DFT results

When the Wulff shape of α (corundum, R-3c) Ga2O3 (bare, built from the faces (0001), (01-12), (10-10), (11-20)) is calculated with r²SCAN+rVV10 (remark: not checked against measurements), the proportion of the surface exposed as (11-20) faces is 25 %, the proportion of the surface exposed as (0001) faces is 26 %, the proportion of the surface exposed as (01-12) faces is 39 % and the proportion of the surface exposed as (10-10) faces is 11 %.